First-principles data

ScHSSe (space group Cmc2<sub>1</sub>), (010) biaxial strain, ε = +3%; rev-vdW-DF2 (remark: doubtful); hole effective mass (harmonic mean over directions) 0.656 m_e
Ba4Zr3TiO12 (space group P4/mmm), at 6 GPa; r2SCAN (remark: doubtful); hole effective mass (harmonic mean over directions) 1.440 m_e
LiAgAl2Se4 (space group I-42m); LDA (VWN) (remark: doubtful); hole effective mass (harmonic mean over directions) 0.852 m_e
chalcopyrite AgGaSe2 (space group I-42d), +0.75% shear strain between [110] and [001]; r2SCAN; hole effective mass (harmonic mean over directions) 0.245 m_e; E<sub>strain</sub> 0.090 meV atom⁻¹; shear stress 0.163 GPa
C<sub>4</sub>H<sub>6</sub>N<sub>6</sub>Se<sub>3</sub> (space group C2/c); r²SCAN+rVV10; hole effective mass (harmonic mean over directions) 1.997 m_e
Al<sub>3</sub>In<sub>2</sub>N<sub>5</sub> (space group Immm), constrained to the Sc<sub>3</sub>In<sub>2</sub>N<sub>5</sub> lattice; r2SCAN; hole effective mass (harmonic mean over directions) 0.638 m_e
LaCuO<sub>2</sub> (space group P6<sub>3</sub>/mmc); PBEsol (remark: doubtful); hole effective mass (harmonic mean over directions) 1.969 m_e
wolframite-type NiWO<sub>4</sub>; SCAN (remark: doubtful); hole effective mass (harmonic mean over directions) 1.827 m_e
Cs<sub>2</sub>HAuCl<sub>6</sub> (space group I4/mmm); r2SCAN (remark: doubtful); hole effective mass (harmonic mean over directions) 2.126 m_e
Mg<sub>2</sub>CdZnSe<sub>4</sub> (space group I-42m); LDA; hole effective mass (harmonic mean over directions) 0.329 m_e
BaK<sub>2</sub>GeSSe<sub>3</sub> (space group P1); BEEF-vdW; hole effective mass (harmonic mean over directions) 1.524 m_e
Zr<sub>2</sub>N<sub>2</sub>O (space group I4/mmm); LDA (remark: doubtful); hole effective mass (harmonic mean over directions) 0.739 m_e
ZrTe2O6 (space group P-3m1); r²SCAN+D3(BJ); hole effective mass (harmonic mean over directions) 2.460 m_e
PbBi<sub>2</sub>Te<sub>2</sub>Se<sub>2</sub> (space group P2/m), -3% [100] uniaxial strain; revTPSS (remark: doubtful: the gap is so narrow that the bands may be inverted); hole effective mass (harmonic mean over directions) 0.205 m_e
C<sub>14</sub>H<sub>14</sub>Cl<sub>2</sub>N<sub>2</sub>O<sub>4</sub>Pt (space group C2/c), under 6 GPa pressure; HSE06+D3 (remark: doubtful); hole effective mass (harmonic mean over directions) 2.679 m_e
Ag<sub>2</sub>Bi<sub>2</sub>O<sub>2</sub>SSe (space group P4mm); LDA; hole effective mass (harmonic mean over directions) 0.378 m_e